Calculated properties

1. a C dangling bond (backed by three Si) with added F near the interface of SiO2 on the polar faces of 4H-SiC (model 3), 0.9 Å into the 4H-SiC from interface 2, the C face, (000-1), of 4H-SiC against SiO2: HISS (remark: one site in one model; shallow levels aren't counted; a lower structure may be missing) stable charge across the gap of 4H-SiC 0.00 e